According to PET-OMat-S (machine-learned potential), the (100) surface of CrRh2Co (I4/mmm) (3.7 Å film) has a surface energy of 2.59 J/m2.
At the SevenNet-l3i5 (machine-learned potential) level, the PtTlAsO6 (11-20) surface (P312) (7.6 Å thin film) shows a surface energy of 1.00 J/m2.